Simulation summary

Compound, Space group, Case, Theory, Remark, Isotropic ⁴⁷Ti hyperfine coupling a [MHz], Axial ⁴⁷Ti hyperfine coupling b (A∥ = a + 2b) [MHz]
bixbyite In2O3, Ia-3, "Ti on In's site next to Zn on In's site, charge +1, spin 1/2, on the In site with 6 O at a mean 2.19 Å and the In site with 6 O at a mean 2.19 Å, about C1 symmetry, nucleus: Ti with 6 O at 1.88 to 2.16 Å, part of the defect, 5.7 Å from the atom with the most spin", DD-PBE0 on HSE06 geometries, "transition-metal guests' couplings missed their lab check; a lower, rearranged state exists", 0.03, -0.02
rutile (TiO₂), -, "Ir dopant on a Ti site, charge +3, spin 1, about D2h symmetry, nucleus: Ti with 6 O at 1.84 to 2.10 Å, 3.08 Å from the atom with the most spin, mean of 2 alike", PBEsol on HSE06 geometries, hardly checked against measurements for such a metal; the ground state is unsure, -5.21, -1.18